Calculated properties

- K2YBiTe4 in P2/m, No. 10: r2SCAN+rVV10 shifted to the HSE06 gap calculated onset above band gap 0.08 eV, onset of direct absorption at 10 per μm 2.62 eV, direct absorption at 589 nm 0.00 per μm, efficiency of an ideal solar cell 0.5 μm thick by direct absorption 15.9 %